Simulation summary

TaHf2SSe5 [Cm, #8]
functional: HSE06+D3(BJ)
calculated band gap: 0.00 eV

Al2In4P3Sb3 [R3, #146]
functional: hybrid DFT (HSE06)
calculated band gap: 0.00 eV